Simulation summary

At the DFT (PBEsol) level, CrCo4Ga3 in P4/mmm (at 16 GPa) shows a volume of 10.7 Å³ per atom. At the PBEsol+SOC level, RbYbSe2 in R-3m, no. 166 (remark: 4f levels left out) shows a calculated band gap of 1.64 eV. According to EAM (force field), FePt3Pd12 in P4/mmm, no. 123 has a volume of 14.5 Å³ per atom. According to DFT (PBEsol), GaAlAs2 in Cm has a mean electron effective mass of 0.08 electron masses. According to MACE-MPA-0 (machine-learned potential), Sr2CdAl7 in P-4m2, no. 115 has a volume of 22.6 Å³ per atom. According to DFT (PBEsol), 33R-SiC in R3m (at 12 GPa) has a calculated smallest direct gap of 3.006 eV. When SiC (3C, F-43m) at ambient pressure is measured, the smallest direct gap is 6.0 eV (298 K). At the PET-OMat-S (machine-learned potential) level, Co6CdCu2Si3 in Cmmm, no. 65 shows a bulk modulus of 171 GPa. At the HSE06 hybrid DFT level, Au6In2Ag in C2/m, no. 12 shows a volume of 18.6 Å³ per atom. At the SevenNet-0 (machine-learned potential) level, Sn2Zr2O in P4/mmm, no. 123 shows a lowest optical phonon at the zone centre (negative if imaginary) of -67.31 cm⁻¹. At the DFT (PBEsol) level, IrAuCu4 in Pmmm, no. 47 shows a density of states within about 0.2 eV of the Fermi level of 0.720 states/eV per atom. At the optPBE-vdW level, Rh8Ag in I4/mmm, no. 139 (at the lattice parameters of Pt8Ag) shows a density of states within about 0.2 eV of the Fermi level of 1.753 states/eV per atom. At the HSE12s level, MgMoF6 in P-31c, no. 163 (biaxial ε_∥ = -0.8%, (0001) plane) shows a largest spin moment on one atom of 1.315 μB. According to HSE06 hybrid DFT, SrMgYTaO6 in F-43m, no. 216 has a formation energy of -3.07 eV per atom. At the r2SCAN meta-GGA level, WTi2Si2C5 in R3m, no. 160 shows a density of states within about 0.2 eV of the Fermi level of 0.325 states/eV per atom. According to DFT (PBEsol), AlMnPd6 in P4/mmm, no. 123 has a transverse speed of sound in a polycrystal of 2.435 km/s and an elastic Debye temperature of 336.2 K. According to PET-OMat-S (machine-learned potential), Rb3TcH6 in Fm-3m, no. 225 has an elastic constant C11 of 43.56 GPa, an elastic constant C12 of 4.82 GPa and an elastic constant C44 of -8.67 GPa. According to r2SCAN meta-GGA, Zr4BN3 in Pm-3m, no. 221 (at 6 GPa) has a density of states within about 0.2 eV of the Fermi level of 0.294 states/eV per atom. According to DFT (PBEsol), BaAgNaSe2 in Cmme has a formation energy of -1.02 eV per atom. According to rev-vdW-DF2, alpha-germanium selenide in Pnma, no. 62 (+1.5% uniaxial deformation along [010], cell otherwise fixed) has a hole mass (harmonic mean over directions) of 0.366 m_e, an energy relative to the unstrained cell of 1.292 meV/atom and a uniaxial stress, positive in tension of 1.247 GPa. At the HSEsol level, Pd6Ag2B in Fm-3m, no. 225 shows a calculated band gap of 0.00 eV. According to DFT (PBEsol), carbon ditelluride in P4_2/mnm, no. 136 has a calculated smallest direct gap of 1.702 eV. At the rVV10 level, C14H12O8S4 in P-1, no. 2 (at 3 GPa) shows a hole mass (harmonic mean over directions) of 2.254 m_e. According to HSE12s, InB4N5 in Imm2, no. 44 has a calculated smallest direct gap of 3.661 eV and a median energy of the optical transitions of 11.69 eV. At the mBJ level, Pb3ZnTe4 in P-43m shows an onset of strong absorption (10 per μm) of 2.094 eV, a reflectance at 589 nm of 35.14 %, a refractive index at 589 nm of 3.844, an extinction coefficient at 589 nm of 0.494, a refractive index at 193 nm of 0.818 and an extinction coefficient at 193 nm of 1.574. According to HSE03, Ba2Sr4N3H3 in C2/m, no. 12 has a mean electron effective mass of 0.58 electron masses. According to MACE-MPA-0 (machine-learned potential), Zr4PtCu in I422, no. 97 (biaxial ε_∥ = +1%, (100) plane) has a volume of 20.2 Å³ per atom. According to PET-OMat-S (machine-learned potential), Cr3Hf2Ta3C8 in P2/m has a lowest optical phonon at the zone centre (negative if imaginary) of -91.91 cm⁻¹. At the DFT (PBEsol) level, Ag5HCl4 in I4/mmm, no. 139 shows a volume of 18.6 Å³ per atom. According to HSE06 hybrid DFT, Mg2ZnSe2Te in I-4m2, no. 119 (shear strain of +3.38% between the [100] and [001] directions) has a mean distance to the nearest neighbour of 2.569 Å, a shortest distance from Te to its first shell of neighbours of 2.736 Å and a longest distance from Te to its first shell of neighbours of 2.761 Å. According to DFT (PBEsol), ordered Mg0.8Zn0.2S in R-3m, no. 166 has a formation energy of -1.29 eV per atom. At the HSE06 hybrid DFT level, MgCrF5 in C2/c, no. 15 shows a largest spin moment on one atom of 2.856 μB. According to DFT (PBEsol), FeNiF6 in R-3 (at 4 GPa) has a calculated band gap of 0.00 eV.